Calculated properties

Compound; Space group; System; Theory; Result
MgCs4Br6; R-3c; -; r2SCAN+rVV10; compression modulus 16 GPa
Pt3Zr7(10-10) surface; P63mc; -; r2SCAN meta-GGA; work function φ 3.5 eV
Zn3Mo2O9; P21/m; -; r2SCAN meta-GGA; r2SCAN high-frequency relative permittivity 3.49
NiO; Fm-3m; V_Ni^0 center; r2SCAN meta-GGA; change in net spin moment caused by a single vacancy 0.00 μB
MgHg3Te4; I-42m; -; r2SCAN+rVV10; atomic volume 34 Å³/atom
Ir3LaGe2; Imma; -; r2SCAN meta-GGA; "rms Fermi velocity 6.07 10⁵ m/s; plasma frequency for light polarized along a 4.61 eV; ωp,b 2.10 eV; plasma frequency ωp along c 1.99 eV"
NiPdO2; R-3m; -; r2SCAN meta-GGA; atomic volume 11 Å³/atom
CsK2ScV2O8; P-3m1; -; r2SCAN meta-GGA; formation energy from the elements -2.8 eV atom⁻¹
Cr4LaN4; I4/m; -; r2SCAN+rVV10; net magnetic moment μ 0.0 μB/atom
Nb4Ni4Si7; I4/mmm; -; r2SCAN meta-GGA; "ρ 6.80 g cm⁻³; energy relative to competing phases -9 meV atom⁻¹; cohesive energy Ec 5.79 eV atom⁻¹; total DOS at the Fermi energy 0.43 per eV per atom"
Y4As3; R-3m; -; r2SCAN+D4; "elongation of the crystal's equilibrium form 1; ECS flatness 1.19; area-averaged γ of the equilibrium crystal shape (ECS) 0.85 J m⁻²; energy of formation of a 5 nm nanocrystal -1.314 eV atom⁻¹"
Hf3YN4; Cmmm; rich: N; r2SCAN meta-GGA; "surface energy γ of the lowest-energy face in its most stable termination at the nitrogen-rich limit 1.29 J m⁻²; N-rich-limit work function ϕ of the energetically favoured termination of the easiest-to-form face 1.85 eV"